r²SCAN gives Cu2TiIn (P63/mmc, no. 194) a unscreened plasma energy of free electrons of 3.03 eV, a least unscreened plasma energy over polarisations of 2.77 eV, a lowest plasmon of 13.05 eV, a sunlight absorbed by an opaque piece of 48 %, a daylight through a 10 nm film of 23 % and a width of hyperbolic range of 0.00 eV. r2SCAN+rVV10 predicts that BaIrBi2 (Cmcm, no. 63) has a unscreened plasma energy of free electrons of 3.12 eV, a least unscreened plasma energy over polarisations of 2.02 eV, a lowest plasmon of 11.61 eV, a sunlight absorbed by an opaque piece of 49 %, a daylight through a 10 nm film of 31 % and a width of hyperbolic range of 0.00 eV. r²SCAN predicts that CoPd5As (P4/mmm, no. 123) has a unscreened plasma energy of free electrons of 4.66 eV, a plasmonic quality −ε1/ε2 at 633 nm of 0.13, a sunlight absorbed by an opaque piece of 38 %, a daylight through a 10 nm film of 18 %, a width of hyperbolic range of 0.00 eV and a mean interband ε2 from 800 to 2500 nm of 36. r²SCAN predicts that La3FeSn (Pm-3m, no. 221) has a unscreened plasma energy of free electrons of 3.90 eV, a lowest plasmon of 9.87 eV, a sunlight absorbed by an opaque piece of 46 %, a daylight through a 10 nm film of 22 % and a mean interband ε2 from 800 to 2500 nm of 26. r²SCAN predicts that PtCd4 (Im-3m, no. 229) has a unscreened plasma energy of free electrons of 2.57 eV, a lowest plasmon of 8.44 eV, a plasmonic quality −ε1/ε2 at 633 nm of 0.62, a sunlight absorbed by an opaque piece of 37 %, a daylight through a 10 nm film of 21 % and a mean interband ε2 from 800 to 2500 nm of 23. r²SCAN gives TiCrSi (P-62m, no. 189) a unscreened plasma energy of free electrons of 1.49 eV, a least unscreened plasma energy over polarisations of 1.14 eV, a lowest plasmon of 19.69 eV, a sunlight absorbed by an opaque piece of 45 %, a daylight through a 10 nm film of 19 % and a width of hyperbolic range of 0.00 eV. r²SCAN predicts that CaPdZn4 (F-43m, no. 216) has a unscreened plasma energy of free electrons of 1.67 eV, a lowest plasmon of 12.27 eV, an interband onset of 0.89 eV, a plasmonic quality −ε1/ε2 at 633 nm of 0.23, a sunlight absorbed by an opaque piece of 37 % and a daylight through a 10 nm film of 15 %. r²SCAN gives Ba2Au4In3Bi (P-4m2, no. 115) a unscreened plasma energy of free electrons of 3.39 eV, a least unscreened plasma energy over polarisations of 2.24 eV, a lowest plasmon of 9.92 eV, a plasmonic quality −ε1/ε2 at 633 nm of 0.60, a sunlight absorbed by an opaque piece of 35 % and a daylight through a 10 nm film of 29 %. r2SCAN+rVV10 predicts that Sn3IrS8 (C2/m, no. 12) has a unscreened plasma energy of free electrons of 1.63 eV, a least unscreened plasma energy over polarisations of 1.13 eV, a lowest plasmon of 19.95 eV, a sunlight absorbed by an opaque piece of 71 %, a daylight through a 10 nm film of 64 % and a width of hyperbolic range of 0.00 eV. r²SCAN predicts that Ho4Ni13C4 (Cmmm, no. 65) has a unscreened plasma energy of free electrons of 2.13 eV, a least unscreened plasma energy over polarisations of 1.89 eV, a lowest plasmon of 13.99 eV, a plasmonic quality −ε1/ε2 at 633 nm of 0.05, a sunlight absorbed by an opaque piece of 44 % and a daylight through a 10 nm film of 27 %. r²SCAN predicts that HfPt (Pnma, no. 62) has a unscreened plasma energy of free electrons of 3.36 eV, a least unscreened plasma energy over polarisations of 3.13 eV, a lowest plasmon of 13.87 eV, a sunlight absorbed by an opaque piece of 48 %, a daylight through a 10 nm film of 25 % and a width of hyperbolic range of 0.00 eV. r²SCAN predicts that La2Pd3P (Fmmm, no. 69) has a unscreened plasma energy of free electrons of 2.32 eV, a least unscreened plasma energy over polarisations of 1.51 eV, a lowest plasmon of 11.26 eV, a sunlight absorbed by an opaque piece of 48 %, a daylight through a 10 nm film of 31 % and a width of hyperbolic range of 0.00 eV. r²SCAN gives Zr3RuZn2 (P-3m1) a unscreened plasma energy of free electrons of 2.12 eV, a least unscreened plasma energy over polarisations of 1.83 eV, a lowest plasmon of 16.38 eV, a plasmonic quality −ε1/ε2 at 633 nm of 0.07, a sunlight absorbed by an opaque piece of 42 % and a daylight through a 10 nm film of 22 %. r²SCAN predicts that HfVPd6 (P4/mmm, no. 123) has a unscreened plasma energy of free electrons of 3.39 eV, a least unscreened plasma energy over polarisations of 3.18 eV, a lowest plasmon of 8.97 eV, a sunlight absorbed by an opaque piece of 43 %, a daylight through a 10 nm film of 10 % and a width of hyperbolic range of 0.00 eV. r2SCAN+rVV10 predicts that La3BiPO (P21/m, no. 11) has a unscreened plasma energy of free electrons of 2.09 eV, a least unscreened plasma energy over polarisations of 1.65 eV, a lowest plasmon of 12.18 eV, a sunlight absorbed by an opaque piece of 69 %, a daylight through a 10 nm film of 49 % and a width of hyperbolic range of 0.00 eV. r²SCAN predicts that RaRh4O8 (R-3m, no. 166) has a unscreened plasma energy of free electrons of 1.49 eV, a least unscreened plasma energy over polarisations of 0.14 eV, a lowest plasmon of 6.76 eV, a sunlight absorbed by an opaque piece of 81 %, a daylight through a 10 nm film of 87 % and a width of hyperbolic range of 0.32 eV. r²SCAN predicts that Sc2RuGa2 (C2/m) has a unscreened plasma energy of free electrons of 2.91 eV, a least unscreened plasma energy over polarisations of 1.47 eV, a lowest plasmon of 15.12 eV, a plasmonic quality −ε1/ε2 at 633 nm of 0.00, a sunlight absorbed by an opaque piece of 44 % and a daylight through a 10 nm film of 26 %. r²SCAN predicts that Nb2B (I4/mcm, no. 140) has a unscreened plasma energy of free electrons of 4.54 eV, a least unscreened plasma energy over polarisations of 4.07 eV, a lowest plasmon of 21.67 eV, a sunlight absorbed by an opaque piece of 40 %, a daylight through a 10 nm film of 16 % and a width of hyperbolic range of 0.00 eV. r²SCAN predicts that Zr4BiAs2P (P-6m2, no. 187) has a unscreened plasma energy of free electrons of 2.51 eV, a least unscreened plasma energy over polarisations of 1.91 eV, a lowest plasmon of 17.90 eV, a plasmonic quality −ε1/ε2 at 633 nm of 0.11, a sunlight absorbed by an opaque piece of 45 % and a daylight through a 10 nm film of 28 %. r²SCAN gives CrRhGa2 (Fm-3m) a unscreened plasma energy of free electrons of 4.34 eV, a lowest plasmon of 18.95 eV, a sunlight absorbed by an opaque piece of 50 %, a daylight through a 10 nm film of 28 % and a mean interband ε2 from 800 to 2500 nm of 20. r²SCAN predicts that Ag5Au6Ge (Immm, no. 71) has a unscreened plasma energy of free electrons of 6.03 eV, a least unscreened plasma energy over polarisations of 5.81 eV, a plasmonic quality −ε1/ε2 at 633 nm of 1.6, a sunlight absorbed by an opaque piece of 23 %, a daylight through a 10 nm film of 37 % and a width of hyperbolic range of 0.00 eV. r²SCAN gives Ba2Au2In (C2/c, no. 15) a unscreened plasma energy of free electrons of 2.73 eV, a least unscreened plasma energy over polarisations of 2.48 eV, a lowest plasmon of 7.47 eV, a plasmonic quality −ε1/ε2 at 633 nm of 0.58, a sunlight absorbed by an opaque piece of 40 % and a daylight through a 10 nm film of 38 %. r²SCAN predicts that ZrCuP (P-6m2, no. 187) has a unscreened plasma energy of free electrons of 2.13 eV, a lowest plasmon of 18.39 eV, a sunlight absorbed by an opaque piece of 46 %, a daylight through a 10 nm film of 25 %, a width of hyperbolic range of 0.00 eV and a mean interband ε2 from 800 to 2500 nm of 38. r²SCAN gives La2RhZn7 (P-4m2, no. 115) a unscreened plasma energy of free electrons of 4.36 eV, a least unscreened plasma energy over polarisations of 3.31 eV, a lowest plasmon of 12.44 eV, a plasmonic quality −ε1/ε2 at 633 nm of 0.67, a sunlight absorbed by an opaque piece of 32 % and a daylight through a 10 nm film of 31 %. r²SCAN predicts that Y4Pt3Ag (Pm, no. 6) has a unscreened plasma energy of free electrons of 3.49 eV, a least unscreened plasma energy over polarisations of 2.83 eV, a lowest plasmon of 12.18 eV, a plasmonic quality −ε1/ε2 at 633 nm of 0.12, a sunlight absorbed by an opaque piece of 43 % and a daylight through a 10 nm film of 36 %. r²SCAN gives BaPtCuGa5 (Imm2, no. 44) a unscreened plasma energy of free electrons of 4.81 eV, a least unscreened plasma energy over polarisations of 4.06 eV, a lowest plasmon of 12.70 eV, a plasmonic quality −ε1/ε2 at 633 nm of 0.37, a sunlight absorbed by an opaque piece of 34 % and a daylight through a 10 nm film of 21 %. r²SCAN gives BaAg2Au3 (Cmcm) a unscreened plasma energy of free electrons of 3.75 eV, a least unscreened plasma energy over polarisations of 3.25 eV, a plasmonic quality −ε1/ε2 at 633 nm of 0.38, a sunlight absorbed by an opaque piece of 41 %, a daylight through a 10 nm film of 31 % and a width of hyperbolic range of 0.00 eV. r²SCAN predicts that Na4AuSn (Fmmm) has a unscreened plasma energy of free electrons of 3.39 eV, a least unscreened plasma energy over polarisations of 2.45 eV, a lowest plasmon of 9.04 eV, a sunlight absorbed by an opaque piece of 46 %, a daylight through a 10 nm film of 35 % and a width of hyperbolic range of 0.00 eV. r²SCAN predicts that LaY2MgO (P4/mmm, no. 123) has a unscreened plasma energy of free electrons of 3.52 eV, a lowest plasmon of 7.99 eV, a sunlight absorbed by an opaque piece of 44 %, a daylight through a 10 nm film of 25 %, a width of hyperbolic range of 0.00 eV and a mean interband ε2 from 800 to 2500 nm of 24. r2SCAN+rVV10 gives Ac3As2Se (Immm, no. 71) a unscreened plasma energy of free electrons of 3.71 eV, a least unscreened plasma energy over polarisations of 3.64 eV, a lowest plasmon of 1.29 eV, a width of clear window above plasmon of 0.59 eV, a sunlight absorbed by an opaque piece of 64 % and a daylight through a 10 nm film of 63 %. r²SCAN gives BaIn2Ga4 (Immm, no. 71) a unscreened plasma energy of free electrons of 4.73 eV, a least unscreened plasma energy over polarisations of 3.26 eV, a lowest plasmon of 11.88 eV, a plasmonic quality −ε1/ε2 at 633 nm of 0.11, a sunlight absorbed by an opaque piece of 36 % and a daylight through a 10 nm film of 14 %. r²SCAN predicts that Ti5Si3 (P63/mcm) has a unscreened plasma energy of free electrons of 2.56 eV, a least unscreened plasma energy over polarisations of 2.23 eV, a lowest plasmon of 18.33 eV, a plasmonic quality −ε1/ε2 at 633 nm of 0.02, a sunlight absorbed by an opaque piece of 45 % and a daylight through a 10 nm film of 23 %.